| Crystal | Symmetry | Case | Functional | Remark | Result |
|---|---|---|---|---|---|
| β-Si3N4 | P63/m | C on N's site next to Si on N's site, charge -1, spin 1/2, on the N site with 3 Si at a mean 1.73 Å and the N site with 3 Si at a mean 1.73 Å, about C1 symmetry, nucleus: Si with 3 N at 1.73 to 1.76 Å and 1 Si at 2.11 Å, with the most spin | PBEsol on HSE06 geometries | this charge is never the stable one | N↑ − N↓ in the atom's Voronoi cell 0.176 electrons |
| Ti2AlN | P6_3/mmc, #194 | vacancy-mediated Be diffusion, substituting for Al, as a complex with a vacant Al site | optB86b-vdW on r2SCAN geometries | the same calculation in r2SCAN missed its lab check | extrinsic diffusion activation energy (fixed vacancy concentration) 0.79 eV |
| the reaction SiH2OC(CH3)(CHC(CH3)(O))* → acac* + SiH2* on Ir(100) | - | acac: acetylacetonate | optB88-vdW//rev-vdW-DF2 | the same calculation in rev-vdW-DF2 missed its lab check; the saddle is mainly another motion than the bond's breaking; further bonds break past the saddle | activation energy from the adsorbed reactant 0.28 eV |
| (CH3)2NNH2* → CH3N(CH2)NH2* + H* on Mo(110) already carrying 2.7 × 10¹⁴ CH2CHCH2/cm² | - | slab cell with a surface area of 1.12 nm² | harmonic transition-state theory on RPBE//rev-vdW-DF2 | may be too fast, as any rise to the separated fragments isn't counted | log10(kf/s⁻¹) at 200 °C 3.6; log10(kf/s⁻¹) at 300 °C 5.0; log10(kf/s⁻¹) at 400 °C 6.0 |
| Ru | P6_3/mmc, #194 | Si-Cl complex (substitutional Si and off-center substitutional Cl on two Ru sites), separated by 3.61 Å, their lattice sites by 3.79 Å, 2 host atoms adjacent to both, 3 Ru around Cl, 96-site supercell | RPBE on rescaled r2SCAN geometries | the same calculation in r2SCAN missed its lab check on indium's pairs in Cu and Ag; may include binding to the vacancy beside Cl; the interaction reaches far, so further shells and periodic images may matter | Eb (positive if bound) -0.077 eV |
| amorphous indium-gallium oxide (1:5 In:Ga) | - | Ga atom (bonded to 5 O at 1.83 to 2.28 Å), quenched, defect-free, sample ID 4 | HSE06 on r2SCAN geometries | such values missed their lab check; a learned potential made the glass | ⁷¹Ga NMR quadrupolar coupling parameter C_Q -17.0 MHz |
| the aqueous oxidation of the Si-Si bond of SiH3-SiH3 (a cluster model of silicon) by Br2 | - | 3 further explicit waters, etchant at 1 mol/L, one-step oxidation | LC-ωPBE-D3(BJ)/SMD//B3LYP-D4 | this method missed its lab check; the change with temperature is unreliable | log10(k_Eyring/s⁻¹) per bond at 80 °C with 1 mol/L etchant -3.4 |
| amorphous gallium-zinc oxide (1:1 Ga:Zn) | - | O atom (bonded to 1 Ga and 3 Zn; 3.96 Å from the defect) at an O vacancy (charge 0; the missing O was bonded to 2 Ga and 1 Zn; nearest metals Zn at 1.4 Å, Ga at 1.7 Å, Ga at 3.0 Å, Ga at 3.1 Å and Ga at 3.4 Å) | r2SCAN | such values missed their lab check; a learned potential made the glass | oxygen-17 quadrupolar coupling C_Q -2.54 MHz; asymmetry ηQ of the quadrupole coupling tensor 0.62 |
| hexagonal GaN | - | Ga-site Li paired with N-site F, charge +1, spin 1/2, about Cs symmetry, nucleus: F with 1 Li at 2.07 Å and 3 Ga at 2.13 to 2.26 Å, part of the defect, 3.42 Å from the atom with the most spin | PBEsol on HSE06 geometries | - | N↑ − N↓ in the atom's Voronoi cell 0.001 electrons |
| gas-phase dissociation Hf(NMe2)3(O2CH)⁺ → Hf(NMe2)2(O2CH) + NMe2⁺ (rearranged) | - | - | ωB97M-V//ωB97X-D3(BJ) | not checked against measurements | dissociation energy (T = 0 K) 3.01 eV |
| ordered inverse spinel Zn2SnO4 | P4_122, #91 | Pd interstitial defect | DD-RSH-CAM | a lower state may be missing; less sure for a partly filled d or f shell; the host's gap may be too wide; this method missed its lab check | (+/0) donor level above the valence band 3.84 eV; donor ionization energy (+/0) 0.94 eV |
| a-In–Ga–Zn–O with cation ratio In:Ga:Zn = 1:1:4 | - | O atom (bonded to 1 Ga and 2 Zn at 1.83 to 1.94 Å), quenched, defect-free, sample ID 5 | r2SCAN | such values missed their lab check; a learned potential made the glass | oxygen-17 quadrupolar coupling C_Q 5.21 MHz; asymmetry ηQ of the quadrupole coupling tensor 0.49 |